crystal, space group, theory, remark, result, measured
LaTmS3, Pnma, DFT-r2SCAN, -, heat of formation -2.5 eV per atom, -
Cs2MnW3O12, R-3m, r²SCAN+U, -, computed direct band gap 2.03 eV; computed E_g^SOC 1.92 eV, -
Na4CrTi3S8, R3m, DFT-r2SCAN, -, n(Cr 3d) per atom summed over filled states 4.7; Cr 3d-band center vs. VBM (occupied states) -3.34 eV; n(Ti 3d) per atom summed over filled states 2.7; Ti 3d-band center vs. VBM (occupied states) -2.80 eV; n(S 3p) per atom summed over filled states 4.9; S 3p-band center vs. VBM (occupied states) -3.76 eV, -
BiMo2F11, Ibam, r²SCAN+U, -, cell volume per atom 14 Å³/atom, -
TlIn5Se7, P21/m, r²SCAN+rVV10, -, computed electronic band gap 0.5 eV, -
delta-aluminum oxide hydroxide, Pmn21, DFT-r2SCAN, -, energy above the hull (EAH) 26 meV/atom; atomisation energy per atom 5.37 eV per atom; crystallographic density D_x 3.53 g/cm3, density = 3.533 g/cm³ (δ)
KAgBr6, P-1, r²SCAN+rVV10, -, minimum Br–Br interatomic distance 2.39 angstrom; shortest Ag–Br bond length 2.51 angstrom; shortest K–Br bond length 3.21 angstrom, -
Sc2NbPd9, P4/mmm, DFT-r2SCAN, -, modulus of rigidity 84.4 GPa; tensile modulus 218 GPa; Poisson coefficient 0.29; crystallographic density D_x 10.2 g/cm3; bulk modulus 176 GPa; elastic anisotropy index Aᵁ 0.32, -
LaPuO5, C2/c, r²SCAN+U, -, computed direct band gap 1.93 eV; computed E_g^SOC 1.45 eV, -
Rb2ZnF5, P4/mmm, DFT-r2SCAN, -, second-order elastic constant C11 42.0 GPa; second-order elastic constant C12 6.7 GPa; second-order elastic constant C13 17.6 GPa; second-order elastic constant C33 82.9 GPa; second-order elastic constant C44 15.6 GPa; second-order elastic constant C66 6.9 GPa, -
ZnFeAlO4, Imma, GW (G₀W₀@r²SCAN), -, computed direct band gap 3.08 eV; computed E_g^SOC 3.08 eV; QP renormalization factor Z_VBM 0.68; spectral weight of the quasiparticle peak at the CBM 0.68, -
C12H30I4N2, C2/m, DFT-HSE06, -, computed electronic band gap 2.8 eV, -
VMoCr2, P4/mmm, DFT-r2SCAN, -, interband ε_2 at 3 eV 29; interband ε_2 at 5 eV 13, -
iridium sesquisulfide, Pbcn, DFT-r2SCAN, -, "pressure derivative of the band gap 12.3 meV/GPa; computed band-gap deformation potential dE_g/d ln V -2.34 eV; computed direct band gap deformation potential ∂E_g,dir/∂ln V -2.98 eV; bulk modulus 191 GPa", -
Ca2NbN3, C2/c, r²SCAN shifted to the HSE06 gap, -, computed offset of the absorption onset above the band gap 0.53 eV; direct optical absorption onset E_onset at 10 μm⁻¹ 2.98 eV; absorption coefficient at 589 nm from direct transitions 0.00 per μm; ideal solar conversion efficiency of a 0.5 micron thick PV cell without phonon-assisted absorption 8.2 %, -
C8H10MnN12, P-1, r²SCAN+rVV10, -, "pressure derivative of the band gap 22.8 meV/GPa; computed band-gap deformation potential dE_g/d ln V -0.32 eV; computed direct band gap deformation potential ∂E_g,dir/∂ln V 0.58 eV; volume dependence of the magnetic moment, ∂ln m/∂ln V -0.01; bulk modulus 14.3 GPa", -
ScTi4Te8, R-3m, DFT-HSE06, -, computed electronic band gap 0.0 eV, -
Zr2Pd4Al3, C2/m, DFT-r2SCAN, -, computed electronic band gap 0.0 eV, -
Pt3Bi4Te2, P31m, r²SCAN+rVV10, "metallic, and in good metals electrons carry most of the heat", B/G 2.61; speed of longitudinal sound waves 2.60 km/s; shear-wave speed c_s 1.31 km/s; average speed of sound 1.47 km/s; Debye temperature 147 K; minimum phonon thermal conductivity 0.33 W m-1 K-1, -
Tl3U2PuSe6, C2/m, DFT-HSE06, -, computed electronic band gap 0.9 eV, -
CaCuZn, C2/m, DFT-r2SCAN, -, interband ε_2 at 0.5 eV 76; interband ε_2 at 0.75 eV 49; interband ε_2 at 1 eV 30; interband ε_2 at 1.25 eV 22; interband ε_2 at 1.5 eV 21; interband ε_2 at 2 eV 16, -
La2UPuN4, P2/m, DFT-r2SCAN, -, cell volume per atom 16 Å³/atom, -
MgRhIn3, Cmcm, DFT-r2SCAN, -, N(E_F) 0.37 per eV per atom, -
CdZnS2, Pmc21, DFT-r2SCAN, -, conduction-band effective mass 0.19 mₑ, -